Simulation summary

| compound | symmetry | system | functional | remark | result |
|---|---|---|---|---|---|
| gaseous PH2(NMe2) | - | name: (dimethylamino)phosphine | G0W0@ωB97X-D3(BJ)//ωB97X-D3(BJ) | - | ionization energy of occupied level 1, counted from the highest, degenerate levels grouped 9.0 eV; ionization energy of occupied level 2, counted from the highest, degenerate levels grouped 9.8 eV; ionization energy of occupied level 3, counted from the highest, degenerate levels grouped 13.0 eV; ionization energy of occupied level 4, counted from the highest, degenerate levels grouped 13.4 eV; ionization energy of occupied level 5, counted from the highest, degenerate levels grouped 13.5 eV; ionization energy of occupied level 6, counted from the highest, degenerate levels grouped 14.2 eV |
| wurtzite AlN | P63mc | Mg on Al's site next to a vacancy of Al, charge 0, spin 1, about Cs symmetry, nucleus: Al with 4 N at 1.85 to 1.90 Å, 4.65 Å from the atom with the most spin, mean of 2 alike | PBEsol on HSE06 geometries | the ground state is unsure; may be spin-contaminated; the isotropic part lacks core polarization | isotropic ²⁷Al HFCC 10.7 MHz; b(²⁷Al) = (A∥ − A_iso)/2 -0.46 MHz |
| amorphous Ga-Zn oxide (Ga:Zn = 1:1) | - | Zn atom (bonded to 4 O; 3.34 Å from the defect) at interstitial H (charge -1; as H on metal; nearest metals Ga at 1.5 Å, Zn at 2.8 Å, Zn at 2.9 Å, Ga at 3.1 Å and Ga at 3.2 Å) | DFT-r2SCAN | such values missed their lab check; a learned potential made the glass; usually not the lowest form at this charge | QCC C_Q for Zn-67 -24.2 MHz; electric field gradient asymmetry parameter 0.71 |
| C_i near the a-Al2O3/a-InGaZn4O7 interface | - | 1.3 Å into the amorphous Al2O3 from interface 2, bonded to 2 O + 1 Zn at charge +2, bonded to 1 Al + 1 In + 2 O at charge 0, Fermi level at the VBM of amorphous InGaZn4O7, against graphite | DFT-r2SCAN | one site in one model; not converged with the cell's size; its depth differs with its charge; not checked against measurements | formation energy (q = +2) 0.24 eV |
| monoclinic HfO2 | P21/c | Sn on Hf's site next to Sr on Hf's site, charge -1, spin 1/2, about C1 symmetry, nucleus: Sr with 7 O at 2.27 to 2.52 Å, part of the defect, 4.45 Å from the atom with the most spin | PBEsol on HSE06 geometries | this charge is never the stable one | ∫(ρ↑ − ρ↓) dV over the atom's Voronoi cell 0.013 electrons |
| α-alumina | - | Mo_i center, total magnetic moment 1 μB for q = +1 and 0 μB for q = 0 | DD-r2SCAN | such values missed their lab check | lattice relaxation energy in charge state +1, starting from the relaxed structure of charge state 0 1.16 eV; HR factor, q = +1, starting at the q = 0 geometry 13; effective harmonic phonon energy of the q = +1 potential energy curve in the +1/0 configuration coordinate diagram 80 meV; lattice relaxation energy in charge state 0, starting from the relaxed structure of charge state +1 1.15 eV; HR factor, q = 0, starting at the q = +1 geometry 13; effective harmonic phonon energy of the q = 0 potential energy curve in the +1/0 configuration coordinate diagram 79 meV |
| Al(CH3) adsorbed on Al/Cu-terminated η2-CuAl(001) (axes b < c < a) | - | - | RPBE//rev-vdW-DF2 | the same calculation in rev-vdW-DF2 missed its lab check | E_form (ref. Al(s), CH4(g), H2(g)) 0.50 eV |
| Pr-doped monoclinic Hf0.5Zr0.5O2 (P21/c) with Pr on 12.5% of cation sites and charge-compensating vacancies on 3.12% of O sites | - | zero external stress, random alloy modelled by one Hf14Zr14Pr4O62 SQS | r2SCAN+rVV10 | - | mass density 7.723 g cm⁻³; ω_eff of the polar phonons 326 1/cm |
| bare Cu(111) surface | - | band of the symmetric Mo-C stretch of C bonded to Mo and O (mixed with the skeletal bend at C bonded to Mo and O; one mode per cell) at the reacting site after the step Mo(CO)6 → Mo(CO)5* + CO*, cell area 0.9 nm² | r2SCAN+rVV10 | not checked against measurements; the product may have lower forms | surface-normal component of the infrared intensity per cell 2.1 km/mol |
| clean m-ZrO2(-111) | - | I atom (bonded to 2 Zr of the surface) of reacted TiI4 (split into I3Ti (on O and Zr) and I (on Zr)), θ = 0.75 nm⁻² | PBEsol ΔSCF on r2SCAN+rVV10 geometries | its lab check passed, but had no case like this; other products may be lower | I 3d5/2 binding energy (referenced to the vacuum level of the adsorbate-free surface, calibrated to one measured line) 623.98 eV |
| gaseous Ir(CNMe) | - | name: (methyl isocyanide)iridium | G0W0@ωB97X-D3(BJ)//ωB97X-D3(BJ) | not checked against measurements | ionization energy of occupied level 7, counted from the highest, degenerate levels grouped 15.2 eV; ionization energy of occupied level 8, counted from the highest, degenerate levels grouped 16.2 eV; ionization energy of occupied level 9, counted from the highest, degenerate levels grouped 18.4 eV; ionization energy of occupied level 10, counted from the highest, degenerate levels grouped 24.7 eV; ionization energy of occupied level 11, counted from the highest, degenerate levels grouped 29.4 eV |
| LaAlO3 (amorphous) | - | reaction Al-O + H2O → Al-OH + H-O of one molecule with one Al-O bond, at one 1.76 Å bond picked for a low transition state and for a low product, with the attacked Al bonded to 4 O, and the leaving O to 2 Al and 1 La at angles of 95° and 121° to the bond, before the molecule comes | r2SCAN+rVV10 | a learned potential made the glass | atoms-in-molecules (AIM) charge on the Al undergoing attack 2.46 e; Bader charge q(O) of the leaving atom -1.63 e |
| beta-Ga2O3 | C2/m | Mo on Ga's site, on the Ga site with 4 O neighbours at a mean 1.84 Å, net spin 0 μB at charge +3 and 1 μB at charge +2, in a metastable form at charge +2 | DFT-r2SCAN | this method missed its lab check | (+3/+2) triple donor level above the valence band 1.02 eV; (+3/+2) triple donor level below the conduction band 2.00 eV |
| bare cubic TaN(100), distorted | - | reaction BH3 → BH2* + H* (dissociative adsorption), 1.54 nm² surface cell | rev-vdW-DF2//r2SCAN+rVV10 | not checked against measurements; a structure isn't fully relaxed; its electronic state is in doubt; the ideal slab's distortion is peculiar to this cell | reaction energy with the separated reactants as the zero of energy, to the product -1.77 eV |
| CF2 on the clean zb-ZnS(110) surface | - | molecular adsorption, coverage 0.82 nm⁻² | r2SCAN+rVV10 | a bond of the surface opens | shortest adsorbate–surface C–Zn distance 2.05 Å; shortest adsorbate–surface C–S distance 1.88 Å; largest C-F bond length change upon adsorption 0.077 Å |
| amorphous InGaZnO4 (cooled at 3 K/ps) | - | O atom (neighbours Ga at 1.88 Å (which has 4 O), Zn at 1.93 Å (4 O), Zn at 2.08 Å (4 O), Zn at 2.11 Å (4 O); 2.5 Å from the defect) at an O vacancy (charge +2; the missing O was bonded to 1 In, 1 Ga and 2 Zn; nearest metals Zn at 2.1 Å, In at 2.2 Å, Zn at 2.3 Å, Ga at 2.6 Å and Ga at 3.6 Å), 1 eV broadening, energy scale calibrated to ZnO's measured peak | r2SCAN with half a core hole | such values missed their lab check; a learned potential made the glass; includes a lasting rearrangement of the glass | O K-edge absorption threshold (taken at a cross-section of 0.25 Mb) 532.45 eV; O K-edge XAS centroid (528–548 eV) 539.18 eV; O K-edge XAS peak position (1st of 3 peaks) 534.3 eV; hν at the 2nd of 3 O K-edge absorption maxima 536.9 eV; oxygen K-edge NEXAFS peak position (3rd peak out of 3) 543.8 eV |